Simulation summary

Compound  Space group  Theory  Proportion of κL due to wave-like phonon tunnelling at room temperature (Boltzmann equation, r2SCAN) [%]  Mode-averaged phonon linewidth normalized by frequency at room temperature in r2SCAN with van der Waals corrections [%]
orthorhombic BaBe8As2P4  Immm, orthorhombic  Boltzmann equation in r2SCAN+rVV10  1.97  1.2